Computed values

r²SCAN+rVV10 run on Pt(MeCp)Me3 adsorbed on fluorinated bixbyite Y2O3(111), with 3.1 bridging F per nm², intact molecule, surface coverage 0.52 nm^-2 finished: shortest bond from adsorbate C to surface Y = 3.10 Å, largest change in Pt-C bond length on adsorption = 0.058 Å, largest change in C-C bond length on adsorption = 0.010 Å